Computed values

Formula; Symmetry; System; Theory; Remark; Result
Mg₂Ni₃Si Laves phase; -; (0001) face, top layer Mg, then 3 Ni; r2SCAN; -; WF 3.2 eV
cubic BaF₂; Fm3̄m; V(F); r2SCAN with HSE06 band edges; -; emission FWHM at room temperature for hole capture in charge state 0 0.65 eV
ordered W₀.₅Mo₀.₅SeS; P6̄m2; V(Se), in the growth that favours it most; r2SCAN+rVV10 with HSE06 band edges; -; formation energy with the Fermi level at midgap 1.69 eV
Mn₃GeCl₈; R3̄m; -; r2SCAN+U+rVV10; -; "calculated monolayer bandgap Eg 3.69 eV; calculated smallest vertical gap between same-spin bands of the free-standing layer 3.95 eV"
K₄Fe₂O₅; P2₁/c; (100) face, top layer K, then O, from the bulk band edges; HSE06; -; IP 4.2 eV
zinc-blende CdTe; F-43m; As on Te's site next to a vacancy of Te; HSE06; the host may rearrange around As_Te–v_Te(-1); "transition level ε(+/-) measured from the VBM 1.35 eV; transition level ε(+/-) measured down from the CBM 0.16 eV"
ordered In₀.₈₇₅Al₀.₁₂₅Sb; F4̄3m; neutral V(Sb), site 16e at 0.88 0.88 0.88, Sb-rich; r2SCAN+rVV10; -; defect formation energy 2.7 eV
TiSi₂O₆; C2/c; F(O), site 8f at 0.14 0.24 0.22, in the growth that favours it most; r2SCAN with HSE06 band edges; further charges may be stable; "formation energy at the VBM for charge state +1 -3.31 eV; formation energy at the VBM for charge state 0 0.66 eV"